| Compound | Space group | Case | Method | Remark | Energy relative to the most stable terrace site [eV] |
|---|---|---|---|---|---|
| copper (Cu) | #225 | I adatom on the (111) surface, unreconstructed stepped (332) surface, 11.7 Å wide terraces, close-packed B steps with triangular microfacets, I adsorbed in hcp hollows at the step every 7.6 Å, each bound to 1 edge Cu and 2 terrace Cu | RPBE on rescaled PBEsol geometries | not checked against measurements | -0.10 |